We ran ωB97X-D3(BJ) on the gas-phase ligand exchange MoO2(acac)2 + AlCl3 → MoO2(acac)Cl + Al(acac)Cl2 (acac: acetylacetonate) and found that its Mo-Cl distance (new bond in the first product) is 2.30 Å, its Mo-Cl Mayer bond order (new bond in the first product) is 0.99, its Hirshfeld charge on the Mo in the first product is 0.92 e, its Al-O distance (new bond in the second product) is 1.80 Å, its Al-O Mayer bond order (new bond in the second product) is 1.56 and its Hirshfeld charge on the Al in the second product is 0.47 e.
When the gas-phase insertion MoCl5 + GeH2 → Mo(GeH2Cl)Cl4 is calculated with ωB97X-D3(BJ) (remark: the bond is only partly broken in the product), the Mo-Cl distance (broken bond, in the product) is 2.72 Å, the Mo-Cl Mayer bond order (broken bond, in the product) is 0.40, the Mo-Ge distance (new bond in the product) is 2.53 Å, the Mo-Ge Mayer bond order (new bond in the product) is 0.83, the Ge-Cl distance (new bond in the product) is 2.18 Å and the Ge-Cl Mayer bond order (new bond in the product) is 0.83.
When the MoCl4 + CH3SH → Mo(CH3S)Cl3 + HCl TS (protolysis, gas phase) (triplet PES) is calculated with ωB97X-D3(BJ), the Mo-Cl distance (breaking bond) is 2.59 Å, the Mo-Cl Mayer bond order (breaking bond) is 0.54, the H-S distance (breaking bond) is 1.67 Å, the H-S Mayer bond order (breaking bond) is 0.41, the Mo-S distance (forming bond) is 2.38 Å and the Mo-S Mayer bond order (forming bond) is 0.91.
We ran ωB97X-D3(BJ) on the transition structure for formation of MoO2(CH3)2 and Al(CH3)2Cl via gas-phase ligand exchange of MoO2(CH3)Cl with Al(CH3)3 (on the singlet potential energy surface) and found that its Mo-Cl distance (breaking bond) is 3.00 Å, its Mo-Cl Mayer bond order (breaking bond) is 0.24, its Al-C distance (breaking bond) is 3.12 Å, its Al-C Mayer bond order (breaking bond) is 0.07, its Mo-C distance (forming bond) is 2.13 Å and its Mo-C Mayer bond order (forming bond) is 1.02.
When the protonolysis reaction Mo(CH2CHCH2)4(g) + HCl(g) → Mo(CH2CHCH2)3Cl(g) + CH3CHCH2(g) is calculated with ωB97X-D3(BJ), the Mo-Cl distance (new bond in the first product) is 2.39 Å, the Mo-Cl Mayer bond order (new bond in the first product) is 0.99, the Hirshfeld charge on the Mo in the first product is 0.54 e, the H-C distance (new bond in the second product) is 1.10 Å and the H-C Mayer bond order (new bond in the second product) is 0.96.